Computed values

We ran MACE-MPA-0 (machine-learned potential) on Mg₂CuO₃ in Immm, No. 71 and found that its formation energy is -2.0 eV per atom.

When CuMg4As3 in P-6m2 is calculated with MACE-MPA-0 (machine-learned potential), the formation energy is -0.3 eV per atom.

We ran PBE+D3(BJ) on Mo4SSe6Te in Pm and found that its formation energy is -0.7 eV per atom.

When SnReS₂Se₂ in P3m1, No. 156 is calculated with GGA-PBE (remark: doubtful: it includes the strain energy of another functional's geometry), the formation energy is 0.0 eV per atom.

We ran GGA-PBE on NaSc₂AuO₄ in C2/m, No. 12 and found that its formation energy is -2.5 eV per atom.

We ran vdW-DF on Zn₅Sn₇ in I4mm, No. 107 and found that its formation energy is 0.2 eV per atom.

We ran SevenNet-0 (machine-learned potential) on BiTiO3 in R3m and found that its formation energy is -2.1 eV per atom.

When Ag₃Zn₃Si₂ in Pmm2, No. 25 is calculated with GGA-PBE, the formation energy is 0.2 eV per atom.

We ran GGA-PBEsol on rock-salt SiC in Fm-3m and found that its formation energy is 0.4 eV per atom. Experiment gives SiC (phase not stated) a formation enthalpy of -65.3 kJ/mol, or -0.338 eV/atom (298 K).

We ran SevenNet-l3i5 (machine-learned potential) on HgNSe₃ in C2/m, No. 12 (remark: doubtful: it includes the strain energy of another functional's geometry) and found that its formation energy is 0.4 eV per atom.

We ran BLYP on CuScF₂I₂ in P4mm, No. 99 (remark: doubtful: it includes the strain energy of another functional's geometry) and found that its formation energy is -2.0 eV per atom.

We ran SevenNet-l3i5 (machine-learned potential) on LaBiGa₂O₆ in I-42m, No. 121 and found that its formation energy is -2.0 eV per atom.